Q: What does harmonic transition-state theory on r2SCAN+rVV10//rev-vdW-DF2 give for the reaction BH2N(C(CH3)(NCH3))(CH3)* → BHN(C(CH3)(NCH3))(CH3)* + H* on Ru(10-15) (remark: the same calculation in rev-vdW-DF2 missed its lab check on barriers)?
A: The log10 k_fwd (s⁻¹) at 200 °C is 12.3, the log10 k_fwd (s⁻¹) at 300 °C is 12.5, the log10 k_fwd (s⁻¹) at 400 °C is 12.6 and the log10 of the reactive sticking coefficient at 300 °C is 0.0.

Task: estimate the harmonic transition-state theory on rev-vdW-DF2 result for MoCl₄* → MoCl₃* + Cl* on Mo(111) (remark: this method missed its lab check on barriers; it probably has a faster way to split; the saddle is mainly another motion than the bond's breaking; further bonds break past the saddle).
Answer: log10 k_fwd (s⁻¹) at 200 °C 11.5, log10 k_fwd (s⁻¹) at 300 °C 11.6, log10 k_fwd (s⁻¹) at 400 °C 11.7, log10 of the reverse rate constant in s⁻¹ at 300 °C, per site at unit coverages -7.3 and log10 of the reactive sticking coefficient at 300 °C 0.0

Q: What does harmonic transition-state theory on RPBE//rev-vdW-DF2 give for H₂* dissociation to 2 H* on Rh(111) pre-covered with 13.9 H atoms/nm² (1.01 nm² cell) (remark: the saddle is mainly another motion than the bond's breaking)?
A: The log10 k_fwd (s⁻¹) at 200 °C is 12.8, the log10 k_fwd (s⁻¹) at 300 °C is 12.7, the log10 k_fwd (s⁻¹) at 400 °C is 12.7, the log10 of the reverse rate constant in s⁻¹ at 300 °C, per site at unit coverages is 7.4 and the log10 of the reactive sticking coefficient at 300 °C, neglecting site blocking by the layer is -2.4.